Within optB88-vdW//rev-vdW-DF2, Al(CH$_3$)$_3$* → Al(CH$_3$)$_2$* + CH$_3$* on the (111) face of Al$_3$Sc, Al/Sc-terminated, with 8.6 CH$_3$ nm⁻² preadsorbed (supercell area of 1.16 nm²) (remark: the same calculation in rev-vdW-DF2 missed its lab check on clean surfaces' barriers; the barrier may be too high, as the path starts above the reactants' lowest state) is found to have an activation barrier from the adsorbed reactant of 2.14 eV, a reverse activation barrier from the separately adsorbed products of 0.89 eV and an energy of the transition state relative to the gas-phase reactant of 1.36 eV.
Within PBEsol, an individual niobium adatom on the surface of monolayer 1T-SnS$_2$ (incl. any reaction with the surface) (remark: the same calculation in r2SCAN+rVV10 missed its lab check; it reacts with the surface, and a lower structure may well be missing; the program warned about an electronic state) is found to have a binding energy against the free atom (positive if bound) of 6.86 eV.
Within r²SCAN+rVV10, the removal of one surface atom as HfF4(g) on reconstructed, F-bearing fluorinated monoclinic HfO$_2$($\bar{1}$11) surface with 0.8 HF adsorbed per nm² (1.31 nm² supercell) (remark: not checked against measurements; a rebuilt layer, which a real surface needn't reach; an upper bound) is found to have a removal energy (at the easiest site found, with any ligands taken from the surface) of 2.74 eV.
The etch step (*O)2SiF2 + HF(g) + H2O(g) → (*O)SiF3 + *OH + H2O(g) (HF breaking the Si-O back bond, with H2O as the proton's relay; once the site has reacted with 1 HF) on amorphous SiO2 with 1.4 free OH per nm² (at the Si that starts bonded to F at 1.58, F at 1.58, O at 1.59 and O at 1.61 Å, whose 1.61 Å bond breaks, 1.45 nm² cell) was studied in HSE06-D3(BJ)//r²SCAN+rVV10 with a ωB97M-V cluster correction (remark: not checked against measurements; one patch of a glass that a learned potential made; one site of one small amorphous model; other bonds change too; the surface is metastable, as it has a lower form), where its reaction energy (from the separated reactants to the separated products) equals -0.87 eV and its desorption energy of the gaseous product equals 0.55 eV.
Sr-doped ferroelectric HfO$_2$ (Pca21, 6.25% cation substitution, 3.12% of O sites vacant for charge compensation) with dopants filling adjacent (001) cation planes one after another (zero stress, Hf$_{30}$Sr$_2$O$_{62}$ supercell, homogeneous switching via Pbcm with O atoms crossing the cation planes) was studied in LDA (remark: not checked against measurements), where its switching barrier equals 155.0 meV per formula unit, its energy of the reversed state relative to the start, with the dopants left in place equals -0.1 meV per formula unit and its spontaneous polarization (half the charge switched along c) equals 59.8 μC/cm².
The reaction AlMe2(OiPr) → AlMe(OiPr)* + Me* (dissociative adsorption) on bare TiO$_2$ anatase (101) (cell area 1.16 nm²) was studied in RPBE//r²SCAN+rVV10 (remark: r2SCAN+rVV10 missed its lab check on barriers; a lower path may exist), where its activation barrier (from the adsorbed state) equals 0.84 eV, its transition-state energy (relative to the separated reactants) equals 0.09 eV and its reverse barrier equals 0.85 eV.
an anatase TiO$_2$ supercell of 16 formula units with 1 Be and 2 Sb substituting for Ti (most favorable arrangement found, P1 symmetry, no external stress) was studied in DD-PBE0 on r²SCAN+rVV10 geometries (remark: not checked against measurements), where its computed band gap equals 3.91 eV.
Within r2SCAN, Os diffusing by the vacancy mechanism in HfB$_2$ [P6/mmm] (Hf sublattice, paired with V_Hf, rich limits at the elemental references or the onset of spontaneous vacancy formation, other compounds not considered) (remark: this method missed its lab check; may not be converged with the cell's size; an upper bound; diffusion in real samples may be far faster) is found to have an activation energy of diffusion with equilibrium vacancies (Hf-rich) of 9.36 eV and an activation energy of diffusion with equilibrium vacancies (B-rich) of 6.15 eV.
Within r²SCAN+rVV10 on rescaled rev-vdW-DF2 geometries, outward diffusion of N at the Si-terminated hexagonal MoSi$_2$(10$\bar{1}$1) surface (subsurface (up to 2.15 Å deep) → surface, most stable site of each, for the weakest-bound N at 5.6 atoms/nm² (4/cell), others still adsorbed) (remark: not checked against measurements; the layer reconstructs the surface, and other reconstructions may be lower; metastable, as a structure with another adatom moved lies lower; a whole plane shifted sideways, so it may depend on the slab's size; a lower route may have been missed; the saddle leads to a state with another adatom moved; not the effective barrier, as the route passes a lower minimum that would trap the atom) is found to have an energy of the saddle point relative to the starting site (without zero-point energy) of 0.69 eV.
Within r²SCAN+rVV10//rev-vdW-DF2, the SiH$_3$Cl* → SiH$_3$* + Cl* step on Ni/Si-terminated NiSi(111) carrying 0.6 preadsorbed 1,4-diisopropyl-1,4-diazabutadiene (iPr-dad) ligands per nm² (1.54 nm² cell, iPr-dad: 1,4-diisopropyl-1,4-diazabutadiene) (remark: the same calculation in rev-vdW-DF2 missed its lab check on clean surfaces' barriers; the clean surface was searched harder than the layer; the saddle is mainly another motion than the bond's breaking; the clean surface's cell may differ in width; further bonds break past the saddle) is found to have an energy of the transition state less that on the clean surface, both relative to the gas of -0.35 eV.
Solute Na atoms in ZrSi$_2$ [Cmcm] (element-rich limits at μ$_i$ = μ$_i$(pure element) or where a vacancy formation energy reaches zero, other compounds neglected) was studied in optB86b-vdW on r²SCAN geometries (remark: not checked against measurements), where its equilibrium activation energy of diffusion as an interstitial, from its most stable site (Zr-rich) equals 4.53 eV and its equilibrium activation energy of diffusion as an interstitial, from its most stable site (Si-rich) equals 4.11 eV.
One Kr atom in TiSi$_2$O$_6$ glass (at one cell's bottleneck, in a ring of 2 Ti, 4 Si and 6 O atoms, centred 2.2 Å from the nearest atom of the undisturbed glass, closest contact Kr to O 2.73 Å) was studied in r²SCAN on r²SCAN+rVV10 geometries (remark: not checked against measurements; a learned potential made the glass; bonds of the glass change), where its barrier to permeation (highest point of the easiest path through the glass, relative to the free gas) equals 2.01 eV and its barrier to diffusion (highest point of the easiest path through the glass, relative to the lowest site) equals 2.03 eV.
Within LAK on r²SCAN geometries, a Ga atom (bonded to 4 O; 2.47 Å from the defect) at an O vacancy holding two H (charge +2; as one H on metal and a hydroxyl; the missing O was bonded to 4 Zn; nearest metals Zn at 1.9 Å, Zn at 1.9 Å, Zn at 2.0 Å, Zn at 2.0 Å and Ga at 3.6 Å) in non-crystalline In–Ga–Zn oxide with [In]:[Ga]:[Zn] = 5:1:6 (remark: such values missed their lab check; a learned potential made the glass) is found to have a quadrupole coupling C_Q of ⁷¹Ga of -11.8 MHz.
An ordered monolayer of the phosphonic acid C12H27O3P (R-PO(OH)2 → RPO3H* + ½ H2, R = dodecyl) on uncoated RuAl(110) substrate (3.99 × 10¹⁴ molecules/cm², 1 per cell) was studied in rev-vdW-DF2 (remark: this kind of calculation missed its lab check; r2SCAN+rVV10's magnetism here may be an artefact; such changes were mostly too negative), where its change in work function on coating equals -1.78 eV.
The reaction SiMe3(NMe2) → SiMe3* + NMe2* (dissociative adsorption) on pristine Ti(0001) surface (1.19 nm² supercell) was studied in r²SCAN+rVV10 (remark: r2SCAN+rVV10's magnetism here may be an artefact), where its zero-point correction to the reaction energy (from the separated reactants to the product) equals -0.08 eV.
Zn2SnO4 (P4122) with Mo on 6.25% of the Zn sites (1.5×10²¹ cm⁻³) (periodic array of neutral dopants, site beside 6 O, at the undoped r2SCAN lattice, no spin-orbit coupling) was studied in r2SCAN (remark: the same calculation in HSE06 missed its lab check), where its computed change in the band gap (undoped host with as many electrons in jellium) equals -0.021 eV, its rise of the absorption edge (undoped host with as many electrons in jellium) equals 1.362 eV, its optical effective mass (undoped host with as many electrons in jellium) equals 0.469 m_e and its unscreened plasma energy (undoped host with as many electrons in jellium) equals 2.13 eV.